Simulation summary

TiNbCo$_6$ in P4/mmm, No. 123 was studied in SevenNet-l3i5 (machine-learned potential), where its elastic constant C44 equals 82.72 GPa, its Poisson's ratio (Hill average) equals 0.358, its longitudinal speed of sound in a polycrystal equals 5.521 km/s, its transverse speed of sound in a polycrystal equals 2.599 km/s and its elastic Debye temperature equals 381.0 K.
IrSi in P2$_1$3, No. 198 was studied in PBE, where its calculated band gap equals 0.0 eV.
CdGeCS in Pmm2 was studied in PET-MAD-S 1.6 (machine-learned potential) (remark: without LO-TO splitting), where its highest zone-center phonon equals 709 cm⁻¹.
LiCuTi4S8 in F-43m (+2% uniaxial strain along [111]) was studied in PET-OMAD-S (machine-learned potential), where its energy relative to the unstrained cell equals 1.817 meV/atom and its uniaxial stress, positive in tension equals 1.689 GPa.
Within MACE-MPA-0 (machine-learned potential), Fe$_5$Pt$_2$Ni$_4$Ag in Pmm2, No. 25 is found to have a bulk modulus of 182 GPa.
HfTaGe$_2$Si$_2$ in C2, No. 5 was studied in PBEsol, where its volume equals 16 Å³ per atom.
Within AM05, TiMoN$_2$ in R$\bar{3}$m, No. 166 is found to have a density of states within about 0.2 eV of the Fermi level of 0.557 states/eV per atom and a mean Fermi velocity of 5.356 10⁵ m/s.
CdPbO$_2$ in P4mm, No. 99 (pressure: 1.5 GPa) was studied in HSE06@PBE, where its calculated band gap equals 2.2 eV.